[r²SCAN molecular dynamics] reconstructed OH-terminated amorphous Al₂O₃, recoil ejection of OH from the surface, recoil group: whole OH, direction: outward normal, surface attachment: 1 O-Al bond, depth of group's O below highest atom: 0.41 Å, cell: 1.11 nm², temperature: 0 K (remark: not checked against measurements; a learned potential made the glass): outward translational energy of desorbed OH (estimated, 7.591 eV recoil) = 0.18 eV, outward translational energy of desorbed OH (estimated, 9.019 eV recoil) = 1.95 eV